Crystal	Case	Theory	Remark	Result
polar orthorhombic (Pca21) ZrO2 with Sc on 6.25% of the cation sites and compensating vacancies on 1.56% of the O sites	(001) film at -1% biaxial strain, one quasi-random Zr30Sc2O63 cell, uniform polarization reversal with oxygen crossing the cation planes, through Pbcm	HSE06 on r²SCAN+rVV10 geometries	-	calculated energy band gap (at the transition state) 4.8 eV
O vacancy with added 2 F near the interface of SiO2 on Si(001) (model 2)	0.2 Å from interface 1 on the amorphous SiO2 side	HISS	one site in one model; shallow levels aren't counted	stable charge state throughout the Si band gap 0.00 e
Σ15 (5-12)[11-2] symmetric tilt grain boundary in rock-salt MgO	-	DFT-r2SCAN	not checked against measurements	γGB 2.342 J/m²; excess volume normalized by grain boundary area 1.20 Å
bare W(110)	reaction SiH(NMe2)3 → Si(NMe2)3* + H* (SiH(NMe2)3 = tris(dimethylamino)silane) at a full inhibitor layer of butanethiol (bound by BuSH → C4H9* + S* + ½ H2; 2.7 per nm²), less one molecule per cell,, 1.48 nm² cell, gas at 10 Pa	transition-state theory on rev-vdW-DF2//r²SCAN+rVV10	not checked against measurements; the inhibitors move aside, over an unknown barrier; with estimated vibrations	log10 of the reaction probability per impingement at T = 250 °C 0.0